First-principles data

With MACE-MPA-0 (machine-learned potential), we obtain for C6 Si3 Ti2 V1 (P3m1) (+1% strain applied along the [112̄0] axis) an E_strained − E_unstrained of 0.753 meV per atom and a uniaxial normal stress (compression negative) of 2.064 GPa.
With optB88-vdW, we obtain for C8H12O4 (P-1) (at 8 GPa) an electron effective mass m* of 2.73 m_0.
With HISS, we obtain for C₁₃H₁₆Ru (P2₁2₁2₁) a calculated electronic band gap of 4.54 eV.
Calculations on Cu1 Si2 V5 (P4̄m2) with PET-OMat-S (machine-learned potential) yield a ΔHf of -0.29 eV per atom.